{"compound": "YMn4Ga4Al4 intermetallic", "space_group": "I4/mmm", "method": "r2SCAN meta-GGA", "magnetization [T]": 0.63, "spin polarization at the Fermi level [%]": -27}
{"compound": "Eu3TaO6", "space_group": "R-3", "method": "r2SCAN meta-GGA", "magnetization [T]": 1.50, "spin polarization at the Fermi level [%]": 100}
{"compound": "barium manganate (BaMnO4)", "space_group": "P212121", "method": "r2SCAN+U", "magnetization [T]": 0.13}
{"compound": "NbNiZn2 intermetallic", "space_group": "I4/mmm", "method": "r2SCAN meta-GGA", "magnetization [T]": 0.14, "spin polarization at the Fermi level [%]": -26}
{"compound": "Ba6Ni25S27", "space_group": "Pm-3m", "method": "r2SCAN meta-GGA", "magnetization [T]": 0.010, "spin polarization at the Fermi level [%]": -1}
{"compound": "Sr2ZnTaO6 (strontium zinc tantalum oxide)", "space_group": "C2/m", "method": "r2SCAN meta-GGA", "magnetization [T]": 0.092, "spin polarization at the Fermi level [%]": -87}
{"compound": "Tl3Cr2NpSe6 (thallium chromium neptunium selenide)", "space_group": "C2/m", "method": "r2SCAN+rVV10", "magnetization [T]": 0.39, "spin polarization at the Fermi level [%]": 100}
{"compound": "Ba2Co4O7Cl", "space_group": "P-1", "method": "r2SCAN+U", "magnetization [T]": 0.27, "spin polarization at the Fermi level [%]": -100}